Calculated properties

Ge2S2Se [#9]
functional: DFT-PBEsol
volume: 29.4 Å³/atom

PtLi2Cu4 [I4/mmm]
functional: vdW-DF-cx
volume: 13.6 Å³/atom

BrClCuLi4N [#44]
functional: DFT-PBEsol
volume: 16.1 Å³/atom

Ni2TaZr3 [#42]
functional: SevenNet-0 (machine-learned potential)
volume: 17.8 Å³/atom